First-principles data

the gas-phase protolysis VOCl3 + H2O2 → VO(OOH)Cl2 + HCl was studied in ωB97X-D3(BJ), where its distance between the V and Cl atoms of the reacting bond in the first reactant equals 2.12 Å, its MBO of the reacting V–Cl bond in reactant 1 equals 1.12, its Hirshfeld charge q_V in reactant 1 equals 0.45 e, its H–O bond length (reacting bond, second reactant) equals 0.97 Å and its Mayer bond order (MBO) of the reactive H–O bond in the second reactant equals 0.98.
the ligand-exchange pathway from VCl₄ + AlI₃ to VCl₃I + AlClI₂ in the gas phase was studied in ωB97X-D3(BJ), where its distance between the V and Cl atoms of the reacting bond in the first reactant equals 2.12 Å, its MBO of the reacting V–Cl bond in reactant 1 equals 1.20, its Hirshfeld charge q_V in reactant 1 equals 0.34 e, its Al–I bond length (reacting bond, second reactant) equals 2.43 Å, its Mayer bond order (MBO) of the reactive Al–I bond in the second reactant equals 1.29 and its Hirshfeld charge on Al in the second reactant equals 0.35 e.
Within ωB97X-D3(BJ), the reactant adduct in the vapor-phase protolysis step VCl₄ + CH₃OH → V(CH₃O)Cl₃ + HCl (multiplicity = 2) is found to have a scissile V–Cl bond distance of 2.17 Å, a MBO(V–Cl) for the bond broken during the reaction of 1.08, a scissile H–O bond distance of 0.97 Å, a MBO(H–O) for the bond broken during the reaction of 0.94, a separation of the vanadium and oxygen atoms between which the reaction forms a bond of 2.17 Å and a MBO of the V–O bond that forms in the reaction of 0.34.